First-principles data

PBEsol predicts that ordered Sc0.5In0.25Al0.25N (space group I-4m2) (-0.8% equibiaxial strain in (100)) has an average volume per atom of 10.9 Å3/atom. LDA gives Hf4WSi5 (space group R-3m) a computed energy gap of 0.00 eV. PBE gives Hf4FeSb2 (space group I4/mcm) an a-axis lattice constant of 10.81 Å and a unit cell dimension c of 5.243 Å. B3LYP predicts that GeSiO4 (space group F-43m) has a computed energy gap of 6.25 eV. PBE gives a two-dimensional crystal of GeInSbTe4 (remark: doubtful) a conduction band minimum below the vacuum level of 5.02 eV. PBEsol gives TiMoAlC (space group P-3m1) (+1% equibiaxial strain in (0001)) an average volume per atom of 13.5 Å3/atom. optB88-vdW gives HfWN2 (space group P-6m2) (+1.5% equibiaxial strain in (0001)) a mean density of states in a window of roughly ±0.2 eV centred on EF of 0.339 states/eV per atom, a Fermi velocity averaged over the Fermi surface of 2.746 10⁵ m/s, an E_strain of 8.822 meV/atom and an average in-plane normal stress (+ tensile, − compressive) of 8.019 GPa. HSE06 gives ordered MgGe0.5Si0.5O3 (space group R3) (+1% equibiaxial strain in (0001)) a computed direct band gap of 6.332 eV.